Task: estimate the DD-PBE0 result for interstitial H in amorphous In-Ga-Zn oxide (In:Ga:Zn = 2:1:3) (remark: a learned potential made the glass; leaves out levels buried in the valence band).
Answer: standard deviation over sites of the filled Kohn-Sham level of H (charge -1) 0.21 eV

Task: estimate the r²SCAN result for hydrogen interstitial defect in a-In-Ga-O, In/Ga = 1/5 (remark: a learned potential made the glass; probably too shallow; leaves out levels buried in the valence band).
Answer: standard deviation over sites of the filled Kohn-Sham level of H (charge -1) 0.19 eV

Task: estimate the HSE06 (relaxed in HSE06) result for hydrogen interstitial defect in a-In-Zn-O, In/Zn = 1/1 (remark: a learned potential made the glass; probably too shallow; leaves out levels buried in the valence band; some of its traps are shallow in r2SCAN, and may ionise in a larger cell).
Answer: standard deviation over sites of the filled Kohn-Sham level of H (charge -1) 0.18 eV

Q: What does HSE06 (relaxed in HSE06) give for hydrogen interstitial defect in a-Ga-Zn-O, Ga/Zn = 1/2 (remark: a learned potential made the glass; probably too shallow; leaves out levels buried in the valence band)?
A: The standard deviation over sites of the filled Kohn-Sham level of H (charge -1) is 0.24 eV.

Task: estimate the HSE06 result for amorphous indium gallium zinc oxide (In:Ga:Zn = 4:2:3 in atomic ratio) with interstitial hydrogen (remark: a learned potential made the glass; probably too shallow; leaves out levels buried in the valence band).
Answer: standard deviation over sites of the filled Kohn-Sham level of H (charge -1) 0.23 eV

Task: estimate the HSE06 (relaxed in HSE06) result for hydrogen interstitial defect in a-In-Ga-O, In/Ga = 1/1 (remark: a learned potential made the glass; probably too shallow; leaves out levels buried in the valence band).
Answer: standard deviation over sites of the filled Kohn-Sham level of H (charge -1) 0.22 eV

Task: estimate the DD-PBE0 result for hydrogen interstitial defect in a-Ga-Zn-O, Ga/Zn = 5/1 (remark: a learned potential made the glass; leaves out levels buried in the valence band).
Answer: standard deviation over sites of the filled Kohn-Sham level of H (charge -1) 0.20 eV

Q: What does DD-PBE0 give for interstitial H in amorphous Ga2O3 (remark: a learned potential made the glass; leaves out levels buried in the valence band)?
A: The standard deviation over sites of the filled Kohn-Sham level of H (charge -1) is 0.26 eV.

Q: What does r²SCAN give for amorphous indium gallium zinc oxide (In:Ga:Zn = 1:4:1 in atomic ratio) with interstitial hydrogen (remark: a learned potential made the glass; probably too shallow; leaves out levels buried in the valence band)?
A: The standard deviation over sites of the filled Kohn-Sham level of H (charge -1) is 0.23 eV.

Task: estimate the HSE06 result for amorphous indium gallium zinc oxide (In:Ga:Zn = 3:1:1 in atomic ratio) with interstitial hydrogen (remark: a learned potential made the glass; probably too shallow; leaves out levels buried in the valence band).
Answer: standard deviation over sites of the filled Kohn-Sham level of H (charge -1) 0.18 eV

Task: estimate the HSE06 result for amorphous indium gallium zinc oxide (In:Ga:Zn = 5:1:6 in atomic ratio) with interstitial hydrogen (remark: a learned potential made the glass; probably too shallow; leaves out levels buried in the valence band).
Answer: standard deviation over sites of the filled Kohn-Sham level of H (charge -1) 0.14 eV

Q: What does HSE06 (relaxed in HSE06) give for hydrogen interstitial defect in a-Ga-Zn-O, Ga/Zn = 1/5 (remark: a learned potential made the glass; probably too shallow; leaves out levels buried in the valence band)?
A: The standard deviation over sites of the filled Kohn-Sham level of H (charge -1) is 0.21 eV.